Simulation summary

Calculations on zinc-blende BePo [F-43m] with r2SCAN with spin-orbit coupling yield a valley splitting of the valence edge in r2SCAN of 0.000 meV.